Computed values

NaMg2Pd2Pt in P4/mmm, no. 123 by DFT-PBEsol => phonon contribution to the resistivity at T = 300 K along the best-conducting axis, including spin-orbit effects 3.12 uOhm cm, ratio of the largest to the smallest principal resistivity with spin-orbit coupling (SOC) 1.49, Ziman resistivity ρe-ph at T = 77 K with spin-orbit coupling (SOC) 0.67 uOhm cm, temperature coefficient of the phonon-limited resistivity at 300 K with spin-orbit coupling 0.354 % per K, τ_Drude (300 K, SOC) 37.3 fs, plasma frequency (PBEsol+SOC) 6.11 eV
YbPb in P4/mmm by DFT-PBEsol => phonon contribution to the resistivity at T = 300 K along the best-conducting axis, including spin-orbit effects 14.39 uOhm cm, ratio of the largest to the smallest principal resistivity with spin-orbit coupling (SOC) 2.52, Ziman resistivity ρe-ph at T = 77 K with spin-orbit coupling (SOC) 4.16 uOhm cm, temperature coefficient of the phonon-limited resistivity at 300 K with spin-orbit coupling 0.338 % per K
YbCu2Si2 in I4/mmm by DFT-PBEsol => phonon contribution to the resistivity at T = 300 K along the best-conducting axis, including spin-orbit effects 7.20 uOhm cm, ratio of the largest to the smallest principal resistivity with spin-orbit coupling (SOC) 1.36, Ziman resistivity ρe-ph at T = 77 K with spin-orbit coupling (SOC) 1.24 uOhm cm, temperature coefficient of the phonon-limited resistivity at 300 K with spin-orbit coupling 0.382 % per K
Ta2WOs in Fm-3m, no. 225 by DFT-PBEsol => phonon contribution to the resistivity at T = 300 K along the best-conducting axis, including spin-orbit effects 11.27 uOhm cm, ratio of the largest to the smallest principal resistivity with spin-orbit coupling (SOC) 1, Ziman resistivity ρe-ph at T = 77 K with spin-orbit coupling (SOC) 1.61 uOhm cm, temperature coefficient of the phonon-limited resistivity at 300 K with spin-orbit coupling 0.36 % per K, τ_Drude (300 K, SOC) 32.7 fs, plasma frequency (PBEsol+SOC) 3.64 eV
LiPt2Be in Fm-3m, no. 225 by DFT-PBEsol => phonon contribution to the resistivity at T = 300 K along the best-conducting axis, including spin-orbit effects 2.98 uOhm cm, ratio of the largest to the smallest principal resistivity with spin-orbit coupling (SOC) 1, Ziman resistivity ρe-ph at T = 77 K with spin-orbit coupling (SOC) 0.43 uOhm cm, temperature coefficient of the phonon-limited resistivity at 300 K with spin-orbit coupling 0.399 % per K, τ_Drude (300 K, SOC) 30.6 fs, plasma frequency (PBEsol+SOC) 7.32 eV
MgZrIr2 in Fm-3m, no. 225 by DFT-PBEsol => phonon contribution to the resistivity at T = 300 K along the best-conducting axis, including spin-orbit effects 11.58 uOhm cm, ratio of the largest to the smallest principal resistivity with spin-orbit coupling (SOC) 1, Ziman resistivity ρe-ph at T = 77 K with spin-orbit coupling (SOC) 2.01 uOhm cm, temperature coefficient of the phonon-limited resistivity at 300 K with spin-orbit coupling 0.358 % per K, τ_Drude (300 K, SOC) 142.9 fs, plasma frequency (PBEsol+SOC) 1.72 eV
MgIr4Al3 in Im-3m, no. 229 by DFT-PBEsol => phonon contribution to the resistivity at T = 300 K along the best-conducting axis, including spin-orbit effects 2.05 uOhm cm, ratio of the largest to the smallest principal resistivity with spin-orbit coupling (SOC) 1, Ziman resistivity ρe-ph at T = 77 K with spin-orbit coupling (SOC) 0.28 uOhm cm, temperature coefficient of the phonon-limited resistivity at 300 K with spin-orbit coupling 0.39 % per K, τ_Drude (300 K, SOC) 79.1 fs, plasma frequency (PBEsol+SOC) 5.49 eV
CsPd5TlTe2 in P4/mmm, no. 123 by DFT-PBEsol => phonon contribution to the resistivity at T = 300 K along the best-conducting axis, including spin-orbit effects 29.67 uOhm cm, ratio of the largest to the smallest principal resistivity with spin-orbit coupling (SOC) 89.23, Ziman resistivity ρe-ph at T = 77 K with spin-orbit coupling (SOC) 8.98 uOhm cm, temperature coefficient of the phonon-limited resistivity at 300 K with spin-orbit coupling 0.346 % per K, τ_Drude (300 K, SOC) 12.6 fs, plasma frequency (PBEsol+SOC) 2.97 eV
LiIr in R3m, no. 160 by DFT-PBEsol => phonon contribution to the resistivity at T = 300 K along the best-conducting axis, including spin-orbit effects 10.71 uOhm cm, ratio of the largest to the smallest principal resistivity with spin-orbit coupling (SOC) 349.51, Ziman resistivity ρe-ph at T = 77 K with spin-orbit coupling (SOC) 2.70 uOhm cm, temperature coefficient of the phonon-limited resistivity at 300 K with spin-orbit coupling 0.358 % per K, τ_Drude (300 K, SOC) 10.3 fs, plasma frequency (PBEsol+SOC) 5.45 eV
LiPt2Zn in Fm-3m, no. 225 by DFT-PBEsol => phonon contribution to the resistivity at T = 300 K along the best-conducting axis, including spin-orbit effects 4.72 uOhm cm, ratio of the largest to the smallest principal resistivity with spin-orbit coupling (SOC) 1, Ziman resistivity ρe-ph at T = 77 K with spin-orbit coupling (SOC) 0.92 uOhm cm, temperature coefficient of the phonon-limited resistivity at 300 K with spin-orbit coupling 0.36 % per K, τ_Drude (300 K, SOC) 25.4 fs, plasma frequency (PBEsol+SOC) 6.39 eV
BaPt in P63/mmc by DFT-PBEsol => phonon contribution to the resistivity at T = 300 K along the best-conducting axis, including spin-orbit effects 38.07 uOhm cm, ratio of the largest to the smallest principal resistivity with spin-orbit coupling (SOC) 1.18, Ziman resistivity ρe-ph at T = 77 K with spin-orbit coupling (SOC) 9.07 uOhm cm, temperature coefficient of the phonon-limited resistivity at 300 K with spin-orbit coupling 0.34 % per K, τ_Drude (300 K, SOC) 29.7 fs, plasma frequency (PBEsol+SOC) 2.03 eV